First-principles data

[DFT-r2SCAN] InGaS2 (indium gallium sulfide), lead dopant on a gallium site (Pb_Ga) in a sheet, 1 in 9: lattice constant a = 3.771 Å, height between the outermost atoms = 5.184 Å, mean distance from the doped site to its 4 nearest neighbours = 2.816 Å, change in area per atom = 2.188 %
[DFT-PBEsol] YScGaN3 (yttrium scandium gallium nitride) (space group P3m1), silicon dopant on a gallium site (Si_Ga), 1 in 4: lattice constant a = 3.189 Å, lattice constant c = 7.725 Å, mean distance from the doped site to its 6 nearest neighbours = 2.051 Å, change in volume per atom = -2.249 %
[DFT-PBE] CdHgZn2Se4 (cadmium mercury zinc selenide) (space group Pmm2): lattice constant a = 4.206 Å, lattice constant b = 8.408 Å, lattice constant c = 6.038 Å, density = 5.908 g/cm³, mean distance to the nearest neighbour = 2.546 Å, mean distance from Zn to its 4 nearest neighbours = 2.504 Å
[DFT-PBEsol] Ga2Al2AsSb3 (space group R3m), silicon dopant on an aluminum site (Si_Al) (site 1 of 2), 1 in 8: lattice constant a = 4.273 Å, lattice constant c = 41.79 Å, mean distance from the doped site to its 4 nearest neighbours = 2.631 Å, change in volume per atom = 0.054 %